DFT results

We ran harmonic transition-state theory on RPBE//rev-vdW-DF2 on the surface reaction RuF5* + Zn* ⟶ RuF4* + ZnF* on the Ru(0001) slab (remark: the saddle is only one stage's, and another may be higher; DFT didn't follow the whole path) and found that its log10(k<sub>f</sub>/s⁻¹) at 200 °C, per site at unit coverages is 12.6, its log10(k<sub>f</sub>/s⁻¹) at 300 °C, per site at unit coverages is 12.6, its log10(k<sub>f</sub>/s⁻¹) at 400 °C, per site at unit coverages is 12.7 and its log10 of the reverse rate coefficient in s⁻¹ per surface site at 300 °C, for unit coverages of the reacting species is 4.8.
We ran harmonic transition-state theory on RPBE//rev-vdW-DF2 on the reaction CH2CHCH* → CHCHCH* + H* on Al/Rh-terminated RhAl(110) and found that its log10 k<sub>f</sub>(200 °C) in s⁻¹ is 7.2, its log10 k<sub>f</sub>(300 °C) in s⁻¹ is 8.2, its log10 k<sub>f</sub>(400 °C) in s⁻¹ is 9.0 and its log10 of the reverse rate coefficient in s⁻¹ per surface site at 300 °C, for unit coverages of the reacting species is 8.8.
We ran harmonic transition-state theory on r2SCAN+rVV10//rev-vdW-DF2 on CCHCHCHC(C)O* → CCHCHCC(C)O* + H* on Ir(211) (remark: the same calculation in rev-vdW-DF2 missed its lab check on barriers) and found that its log10 k<sub>f</sub>(200 °C) in s⁻¹ is 6.2, its log10 k<sub>f</sub>(300 °C) in s⁻¹ is 7.4, its log10 k<sub>f</sub>(400 °C) in s⁻¹ is 8.3 and its log10 of the reverse rate coefficient in s⁻¹ per surface site at 300 °C, for unit coverages of the reacting species is 4.1.
When the reaction MoOCl4* → MoOCl3* + Cl* on Si-terminated tetragonal MoSi2(112) is calculated with harmonic transition-state theory on optB88-vdW//rev-vdW-DF2 (remark: the same calculation in rev-vdW-DF2 missed its lab check on barriers; the surface itself rearranges; the barrier may be too low, as DFT didn't follow the whole path; it probably has a faster way to split), the log10 k<sub>f</sub>(200 °C) in s⁻¹ is 10.9, the log10 k<sub>f</sub>(300 °C) in s⁻¹ is 11.2, the log10 k<sub>f</sub>(400 °C) in s⁻¹ is 11.4, the log10 of the reverse rate coefficient in s⁻¹ per surface site at 300 °C, for unit coverages of the reacting species is 0.2 and the common logarithm of the reaction probability per molecule striking the surface from the gas at 300 °C is 0.0.
When the reaction SiI3CH3* → CH3* + SiI3* on Si-terminated PtSi(011) (axes b < a < c) is calculated with harmonic transition-state theory on optB88-vdW//rev-vdW-DF2 (remark: the same calculation in rev-vdW-DF2 missed its lab check on barriers; only an estimate, as no saddle converged; further bonds break past the saddle), the log10 k<sub>f</sub>(200 °C) in s⁻¹ is -2.2, the log10 k<sub>f</sub>(300 °C) in s⁻¹ is 0.5, the log10 k<sub>f</sub>(400 °C) in s⁻¹ is 2.4 and the common logarithm of the reaction probability per molecule striking the surface from the gas at 300 °C is -10.1.
When the surface reaction CHCHCCHCH(ads) → CHCHCCHC(ads) + H(ads) on C49-TiSi<sub>2</sub>(021) with Si termination (lattice parameters a < c < b) is calculated with harmonic transition-state theory on optB88-vdW//rev-vdW-DF2 (remark: the same calculation in rev-vdW-DF2 missed its lab check on barriers), the log10 k<sub>f</sub>(200 °C) in s⁻¹ is 6.5, the log10 k<sub>f</sub>(300 °C) in s⁻¹ is 7.7, the log10 k<sub>f</sub>(400 °C) in s⁻¹ is 8.6 and the log10 of the reverse rate coefficient in s⁻¹ per surface site at 300 °C, for unit coverages of the reacting species is 9.1.
When the splitting of cyclo[CCH<sub>2</sub>CHCHCHCH<sub>2</sub>CH<sub>2</sub>CH] into cyclo[CCHCH<sub>2</sub>CH<sub>2</sub>CHCHCHCH] and atomic hydrogen on silicon-terminated IrSi(011) (all species adsorbed, axes b < a < c) is calculated with harmonic transition-state theory on r2SCAN+rVV10//rev-vdW-DF2 (remark: the same calculation in rev-vdW-DF2 missed its lab check on barriers), the log10 k<sub>f</sub>(200 °C) in s⁻¹ is 8.6, the log10 k<sub>f</sub>(300 °C) in s⁻¹ is 9.4, the log10 k<sub>f</sub>(400 °C) in s⁻¹ is 10.0 and the log10 of the reverse rate coefficient in s⁻¹ per surface site at 300 °C, for unit coverages of the reacting species is 8.2.
When Al(C<sub>2</sub>H<sub>5</sub>)<sub>2</sub>* + TaCl<sub>5</sub>* -> Al(C<sub>2</sub>H<sub>5</sub>)<sub>2</sub>Cl* + TaCl<sub>4</sub>* on Al-terminated Al<sub>3</sub>Ta (110) is calculated with harmonic transition-state theory on RPBE//rev-vdW-DF2, the log10(k<sub>f</sub>/s⁻¹) at 200 °C, per site at unit coverages is 7.2, the log10(k<sub>f</sub>/s⁻¹) at 300 °C, per site at unit coverages is 7.9 and the log10(k<sub>f</sub>/s⁻¹) at 400 °C, per site at unit coverages is 8.4.
We ran harmonic transition-state theory on rev-vdW-DF2 on the conversion of adsorbed Mo(CH<sub>2</sub>CHCH<sub>2</sub>)<sub>4</sub> and adsorbed oxygen into adsorbed Mo(CH<sub>2</sub>CHCH<sub>2</sub>)<sub>3</sub>(CH<sub>2</sub>CHCH) and adsorbed OH on Mo(110) (remark: this method missed its lab check on barriers) and found that its log10(k<sub>f</sub>/s⁻¹) at 200 °C, per site at unit coverages is -0.8, its log10(k<sub>f</sub>/s⁻¹) at 300 °C, per site at unit coverages is 1.5, its log10(k<sub>f</sub>/s⁻¹) at 400 °C, per site at unit coverages is 3.0 and its log10 of the reverse rate coefficient in s⁻¹ per surface site at 300 °C, for unit coverages of the reacting species is -26.8.
When BH<sub>2</sub>F* → BHF* + H* on Rh(211) is calculated with harmonic transition-state theory on r2SCAN+rVV10//rev-vdW-DF2 (remark: the same calculation in rev-vdW-DF2 missed its lab check on barriers; the slab's lower magnetic state isn't used; further bonds break past the saddle), the log10 k<sub>f</sub>(200 °C) in s⁻¹ is 7.6, the log10 k<sub>f</sub>(300 °C) in s⁻¹ is 8.8, the log10 k<sub>f</sub>(400 °C) in s⁻¹ is 9.6 and the common logarithm of the reaction probability per molecule striking the surface from the gas at 300 °C is 0.0.
When the reaction (Cp)* → cyclo[CCHCHCHCH]* + H* on Co/Si-terminated CoSi(100) is calculated with harmonic transition-state theory on RPBE//rev-vdW-DF2 (remark: the barrier may be too low, as DFT didn't follow the whole path), the log10 k<sub>f</sub>(200 °C) in s⁻¹ is -1.2, the log10 k<sub>f</sub>(300 °C) in s⁻¹ is 1.2, the log10 k<sub>f</sub>(400 °C) in s⁻¹ is 3.0 and the log10 of the reverse rate coefficient in s⁻¹ per surface site at 300 °C, for unit coverages of the reacting species is 5.0.
When the Ti(C2H4)I3* → TiI3* + C2H4* reaction on aluminum-terminated γ-TiAl(110) is calculated with harmonic transition-state theory on optB88-vdW//rev-vdW-DF2 (remark: the same calculation in rev-vdW-DF2 missed its lab check on barriers), the log10 k<sub>f</sub>(200 °C) in s⁻¹ is 8.6, the log10 k<sub>f</sub>(300 °C) in s⁻¹ is 9.4, the log10 k<sub>f</sub>(400 °C) in s⁻¹ is 9.9 and the log10 of the reverse rate coefficient in s⁻¹ per surface site at 300 °C, for unit coverages of the reacting species is 12.5.
We ran harmonic transition-state theory on RPBE//rev-vdW-DF2 on the dissociation of adsorbed AlH(CH<sub>3</sub>)Cl into adsorbed Al(CH<sub>3</sub>)Cl and H on the Al/Ir-terminated IrAl(110) surface (remark: a bond is so stretched that an adsorbate may be little more than its pieces; no saddle was found on the path) and found that its log10 k<sub>f</sub>(200 °C) in s⁻¹ is 11.5, its log10 k<sub>f</sub>(300 °C) in s⁻¹ is 11.9 and its log10 k<sub>f</sub>(400 °C) in s⁻¹ is 12.2.
We ran harmonic transition-state theory on r2SCAN+rVV10//rev-vdW-DF2 on the surface dissociation step SiF2I2* + * → SiFI2* + F* on Ni/Si-terminated NiSi(111) (remark: the same calculation in rev-vdW-DF2 missed its lab check on barriers; only an estimate, as no saddle converged) and found that its log10 k<sub>f</sub>(200 °C) in s⁻¹ is 1.2, its log10 k<sub>f</sub>(300 °C) in s⁻¹ is 3.2, its log10 k<sub>f</sub>(400 °C) in s⁻¹ is 4.6, its log10 of the reverse rate coefficient in s⁻¹ per surface site at 300 °C, for unit coverages of the reacting species is -10.7 and its common logarithm of the reaction probability per molecule striking the surface from the gas at 300 °C is -8.8.
We ran harmonic transition-state theory on rev-vdW-DF2 on AlH<sub>3</sub>I(ads) → AlH<sub>3</sub>(ads) + I(ads) on Al-terminated θ-phase CuAl<sub>2</sub>(001) (remark: this method missed its lab check on barriers) and found that its log10 k<sub>f</sub>(200 °C) in s⁻¹ is 10.3, its log10 k<sub>f</sub>(300 °C) in s⁻¹ is 10.8, its log10 k<sub>f</sub>(400 °C) in s⁻¹ is 11.1 and its log10 of the reverse rate coefficient in s⁻¹ per surface site at 300 °C, for unit coverages of the reacting species is 11.2.
When the reaction CH3Cl* → CH3* + Cl* on W(110) is calculated with harmonic transition-state theory on RPBE//rev-vdW-DF2 (remark: a structure isn't fully relaxed), the log10 k<sub>f</sub>(200 °C) in s⁻¹ is 9.1, the log10 k<sub>f</sub>(300 °C) in s⁻¹ is 9.9, the log10 k<sub>f</sub>(400 °C) in s⁻¹ is 10.4, the log10 of the reverse rate coefficient in s⁻¹ per surface site at 300 °C, for unit coverages of the reacting species is -7.5 and the common logarithm of the reaction probability per molecule striking the surface from the gas at 300 °C is -5.0.